Computed values

Compound	Symmetry	System	Method	Remark	Result
Ru(0001) (clean surface)	-	ordered monolayer of the phosphonic acid C6H6F9O3P (R-PO(OH)2 → RPO3H* + ½ H2, R = 1H,1H,2H,2H-perfluorohexyl), surface density 2.65 molecules per nm², 1 in each cell	BEEF-vdW on rev-vdW-DF2 geometries	this kind of calculation missed its lab check; such changes were mostly too negative	ΔΦ -1.21 eV
corundum (Al₂O₃)	-	(Hf_Al + Hᵢ) complex, spin magnetic moments of 0 and 1 μB in charge states 0 and -1, respectively	r2SCAN meta-GGA	from an extrapolated curve; such barriers missed their lab check, and real ones can be far lower	Marcus barrier for electron capture in charge state 0 0.13 eV
hydroxylated α-cristobalite SiO₂(101) (single silanols, 4.9 OH/nm²)	-	band of the Si-O stretch of O bonded to Si and Zr (mixed with the Zr-O stretch of O bonded to Si and Zr; one mode per cell) at the reacting site after the step O-SiMe3* + ZrCl4 → O-ZrCl3* + SiMe3Cl (earlier: SiMe3(NMe2) binds at O-H and loses NMe2 as HNMe2), lateral cell size 1.6 nm²	r²SCAN+rVV10	the product may have lower forms	d_avg of the bonds involved in the stretching mode 1.624 Å; axial component of the bond's Cartesian interatomic force constant 22.5 eV/Å²; share of the assigned vibration in the band 49 %
NbOI₂-type TaOCl₂ monolayer	-	optimized after seeding polar displacements	GGA-PBEsol	not checked against measurements; it has no polar well	energy of the valence band top measured from the vacuum level above -5.591 eV; CB edge position vs. top vacuum level -4.809 eV
amorphous indium gallium zinc oxide with an atomic ratio of In:Ga:Zn = 2:1:3	-	In atom (bonded to 6 O; 3.30 Å from the defect) at interstitial H (charge -1; as H on metal; nearest metals Ga at 1.6 Å, In at 1.9 Å, Zn at 2.7 Å, Zn at 3.0 Å and Ga at 3.2 Å)	r2SCAN meta-GGA	not checked against measurements; a learned potential made the glass; usually not the lowest form at this charge; without the cell's charged background, about 0.2 eV higher per unit of positive charge; with the core hole its sign may differ	In 1s binding energy shift without final-state effects, relative to the In average in the defect-free film -0.34 eV; initial-state In 1s core-level shift (CLS) from the same atom's binding energy in the pristine structure -0.40 eV
HfSiO4	I41/amd	P on Si's site next to Ti on Hf's site, charge 0, C2v symmetry	PBEsol at r²SCAN's lattice	-	average distance between the defect P atom and 4 neighboring O atoms 1.547 Å
amorphous ternary oxide containing gallium and zinc in a mole ratio of 2 to 1	-	Ga atom (with a share of the trapped electrons; neighbours O at 1.88 and 2.14 Å; H at 1.61 Å; nearest metal Zn at 2.46 Å; 1.19 Å from the defect) at an O vacancy with one H 2.2 Å away (charge -1; as H on metal; the missing O was bonded to 2 Ga and 1 Zn; the metals nearest to the vacant site are Ga at 1.2 Å, Zn at 1.9 Å, Ga at 2.4 Å, Ga at 2.7 Å and Zn at 3.1 Å)	LAK ΔSCF on r²SCAN geometries	not checked against measurements; a learned potential made the glass; metals trap two of the electrons; without the cell's charged background, about 0.2 eV higher per unit of positive charge	Ga 2p core-level binding energy shift relative to the Ga average in the defect-free film -0.58 eV
Cu	Fm-3m	ordered alloy with La substituting for 1 of 16 Cu atoms, neutral Cu₁₅La cell of space group Im-3m, uniaxial tension along [110], other stress components relaxed	r2SCAN meta-GGA	-	dilatation at 6.2% applied strain in tension 0.5 %; dilatation at 7.5% applied strain in tension 0.5 %